Crystal & Space group & System & Functional & Remark & Formation energy per atom [eV per atom] & observed \\
\hline
SrTi$_{0.25}$Ru$_{0.75}$O$_{3}$ & Pm-3m & random solid solution & r2SCAN meta-GGA & - & -2.41 & - \\
plutonium monosulfide & R-3m & - & r2SCAN meta-GGA & - & -2.18 & PuS (Fm-3m): formation enthalpy -105 kcal/mol (298 K) \\
LiSe$_{2}$Br$_{6}$ & C2/m & - & r2SCAN+rVV10 & - & -0.43 & - \\
Ba$_{4}$ZrO$_{6}$ & R-3c & - & r2SCAN meta-GGA & - & -3.10 & - \\
LaCu$_{0.375}$Ga$_{0.625}$O$_{3}$ & R-3c & random solid solution & r2SCAN meta-GGA & The cell didn't keep the structure that is given, since the atoms of one kind of site moved 0.19 Å together, so its values are those of a distorted form & -2.69 & - \\
ZnAlGaO$_{4}$ & Fd-3m & random solid solution & r2SCAN meta-GGA & - & -2.45 & - \\
BeSiAsP & Cc & - & r2SCAN meta-GGA & - & -0.37 & - \\
Ni$_{2}$FeSe$_{6}$ & C2/m & - & r2SCAN+rVV10 & - & -0.30 & - \\
Zn$_{0.875}$Cr$_{0.125}$O & P6$_{3}$mc & random solid solution & r2SCAN meta-GGA & - & -1.60 & - \\
Y5ZrN6 & C2/m & - & r2SCAN meta-GGA & - & -1.98 & - \\
Zr3Si0.75As0.25 & P42/n & random alloy & r2SCAN meta-GGA & - & -0.66 & - \\
Bi$_{1.25}$Ir$_{0.75}$Te$_{3}$ & R-3m & random solid solution & r2SCAN+rVV10 & - & -0.17 & - \\
CuPdF$_{6}$ & P-1 & - & r2SCAN meta-GGA & - & -1.61 & - \\
CuAl$_{0.5}$Ga$_{0.5}$S$_{2}$ & I-42d & random solid solution & r2SCAN meta-GGA & - & -0.84 & - \\
BaSi$_{4}$O$_{9}$ & P321 & - & r2SCAN meta-GGA & - & -3.08 & - \\
CuGa$_{0.5}$Fe$_{0.5}$S$_{2}$ & I-42d & random solid solution & r2SCAN meta-GGA & - & -0.62 & - \\